{"formula": "Hf2TaAl", "sg": "P4/mmm", "xc": "PBEsol", "Debye temperature from elastic constants [K]": 264.2}
{"formula": "Ag4TiTe4", "sg": "I-42m", "xc": "PBEsol", "Debye temperature from elastic constants [K]": 168.3}
{"formula": "Sr2LaBiO6", "sg": "R-3", "xc": "PBEsol", "Debye temperature from elastic constants [K]": 364.1}
{"formula": "Cs2MgC2O6", "sg": "R-3m", "xc": "PBEsol", "Debye temperature from elastic constants [K]": 267.5}
{"formula": "Sc6YGaO12", "sg": "R-3", "xc": "PBEsol", "Debye temperature from elastic constants [K]": 607.5}
{"formula": "RuTi", "sg": "R-3m", "xc": "r2SCAN", "Debye temperature from elastic constants [K]": 503.3}
{"formula": "Ni2CuSi", "sg": "I4/mmm", "xc": "PBEsol", "Debye temperature from elastic constants [K]": 442.4}
{"formula": "Al3Tl2P3S3", "sg": "Pm", "xc": "PBEsol", "Debye temperature from elastic constants [K]": 245.9}
{"formula": "InSbS4", "sg": "I-4", "xc": "PBEsol", "Debye temperature from elastic constants [K]": 158.8}
{"formula": "Mg2CdZnSe4", "sg": "I-42m", "xc": "PBEsol", "Debye temperature from elastic constants [K]": 226.6}
{"formula": "Sr2SnGaSi", "sg": "Pm", "xc": "HSE06", "Debye temperature from elastic constants [K]": 272.1}
{"formula": "Al2NP", "sg": "Cm", "xc": "PET-OMAD-S (machine-learned potential)", "Debye temperature from elastic constants [K]": 645.2}
{"formula": "LaBr2I", "sg": "Cmcm", "xc": "r2SCAN", "Debye temperature from elastic constants [K]": 140.9}
{"formula": "NaBC", "sg": "P-6m2", "xc": "r2SCAN", "Debye temperature from elastic constants [K]": 1026}
{"formula": "ordered Al0.2Ga0.8As", "sg": "R3m", "xc": "PET-OMat-S (machine-learned potential)", "Debye temperature from elastic constants [K]": 328.6}
{"formula": "Ag2GeSSe2", "sg": "Cmc21", "xc": "PBEsol", "Debye temperature from elastic constants [K]": 190.5}